DFT results

formula, symmetry, experiment, theory, result
PtSiS, P213, -, r²SCAN, electron effective mass m* 1.40 m₀
4H-SnS2, -, -, r²SCAN+rVV10, m*_DOS (electrons) 0.95 m₀; conduction band effective density of states N_c at 300 K 2.3e+19 cm⁻³; energy separation to the next conduction band 0.31 eV; effective mass (holes) 1.4 m₀; valence band DOS mass 6.4 m₀; 300 K effective density of valence-band states N_V 4e+20 cm⁻³
VHO, F-43m, -, r²SCAN, volume per atom 8.2 A^3/atom
BiSb3Se6, P21/m, -, r²SCAN+rVV10, ⟨q_Bader⟩(Bi) 1.14 e; ⟨q_Bader⟩(Sb) 1.01 e; ⟨q_Bader⟩(Se) -0.69 e
barium copper zirconium sulfide BaCu2ZrS4, I222, -, r²SCAN, "m_h* along c 0.51 m₀; b-axis hole mass m_h,b 0.56 m₀; hole effective mass along the a axis 1.7 m₀"
BaGeRuO5, C2/c, -, r²SCAN, number of electrons in occupied 4d states per Ru atom 5.9; mean energy of the filled ruthenium 4d states measured from the valence band edge -3.44 eV; number of electrons in occupied 2p states per O atom 5.0; mean energy of the filled oxygen 2p states measured from the valence band edge -3.94 eV
Ba4SbAsCl2, P2/m, -, r²SCAN+rVV10, energy separation between the two highest valence bands 0.08 eV
Hf-Zr-Mn-Ru compound HfZrMnRu, P4mm, -, r²SCAN, local magnetic moment on Hf -0.30 μ_B; local magnetic moment on Zr -0.39 μ_B; local magnetic moment on Mn 3.17 μ_B; local magnetic moment on Ru 0.04 μ_B
Ti8Ta2Nb, C2/m, -, r²SCAN, shortest Ti–Ti bond length 2.74 Å; minimum Ti–Ta interatomic distance 2.76 Å; minimum Ti–Nb interatomic distance 2.77 Å
Ti-Ta-Nb compound TiTa6Nb5, Immm, -, r²SCAN, unscreened Drude plasma frequency ħω_p 5.46 eV; lowest unscreened intraband plasma energy over electric-field directions 5.16 eV; lowest plasmon frequency 13.82 eV; localized surface plasmon resonance quality factor −ε_1/ε_2 at 633 nm 0.40; α_s (opaque sample) 31 %; visible light transmittance of a 10 nm film 34 %
SiC, P63mc, "SiC (3C, F-43m): pressure slope of the gap -4 meV/GPa (indirect gap, initial slope at zero pressure, corrected for TO(X) phonon shift, optical absorption); SiC (β, F-43m): bulk modulus 220 GPa", r²SCAN, pressure coefficient of the band gap dE_g/dP 0.4 meV/GPa; computed band-gap deformation potential dE_g/d ln V -0.10 eV; computed volume deformation potential of the minimum direct band gap -0.34 eV; hydrostatic bulk modulus 228 GPa
Cr-Ru-Ga compound CrRu5Ga4, P4/mmm, -, r²SCAN, log-log slope of magnetic moment versus volume 3.49; hydrostatic bulk modulus 226 GPa
manganese iron carbide Mn3Fe9C4, P1, -, r²SCAN, "bare plasma frequency ω_pl 2.42 eV; v_F,rms 2.46 ×10⁵ m/s; resistivity–mean free path product (ρλ) 23.6 ×10⁻¹⁶ Ω m²; lowest plasma frequency ω_p 2.32 eV; largest principal plasma frequency 2.48 eV; electrical resistivity times electron mean free path (ρ·λ) for transport along the best axis 20.7 ×10⁻¹⁶ Ω m²"
Mg-Pd-Cu-In compound MgPdCuIn, F-43m, -, r²SCAN, volume per atom 16.2 A^3/atom
La-Mg-Pd-Ag compound La2Mg4PdAg, Amm2, -, r²SCAN, imaginary part of the interband dielectric function at 3 eV 6.6; imaginary part of the interband dielectric function at 5 eV 5.0
calcium scandium tungsten oxide Ca2ScWO6, C2/m, -, r²SCAN+U, convex hull distance ΔE_hull 34 meV atom⁻¹; crystallographic density D_x 5.50 g/cc
Ti2FeCoPt2Al2, P-4m2, -, r²SCAN, imaginary part of the interband dielectric function at 3 eV 20; imaginary part of the interband dielectric function at 5 eV 9.4
Hf4Al2CN, P-3m1, -, r²SCAN, unscreened Drude plasma frequency ħω_p 4.01 eV; lowest unscreened intraband plasma energy over electric-field directions 3.64 eV; lowest plasmon frequency 17.33 eV; α_s (opaque sample) 48 %; visible light transmittance of a 10 nm film 29 %; spectral extent of optical hyperbolicity 0.00 eV
magnesium tantalum fluoride MgTaF6, C2/m, -, r²SCAN, volume per atom 14.5 A^3/atom
Ni-Au-Ga compound Ni4AuGa, C2/m, -, r²SCAN, number of electrons in occupied 4p states per Ga atom 2.6; E_F-referenced center of mass of the occupied Ga 4p partial DOS -4.44 eV
Ni-Cu-Zn compound Ni2Cu3Zn4, C2/m, -, r²SCAN, ⟨q_Bader⟩(Ni) -0.25 e; ⟨q_Bader⟩(Cu) -0.10 e; ⟨q_Bader⟩(Zn) 0.20 e
Fe2(NH3)10OCl4·8NH3, P-1, -, r²SCAN+U+rVV10, total magnetic moment per atom 0.00 Bohr magnetons per atom
titanium tantalum sulfide TiTaS3, P21/m, -, r²SCAN, ⟨q_Bader⟩(Ti) 1.65 e; ⟨q_Bader⟩(Ta) 1.74 e; ⟨q_Bader⟩(S) -1.13 e
MnRu3Al4, I4/mmm, -, r²SCAN, log-log slope of magnetic moment versus volume 0.72; hydrostatic bulk modulus 185 GPa